- Cd2HgSTe2 in Imm2: DFT-PBEsol V/N 31.0 Å³/atom
- AgLiSb$_{2}$F$_{12}$ in #166, at 5 GPa: DFT-PBE V/N 16.1 Å³/atom
- Cs$_{6}$OBr$_{4}$ in #167, biaxially strained by -1.6% in the (0001) plane: PET-OMAD-S (machine-learned potential) V/N 40.3 Å³/atom
- Cs$_{5}$RbI$_{6}$ in #10: PET-MAD-S 1.6 (machine-learned potential) V/N 47.8 Å³/atom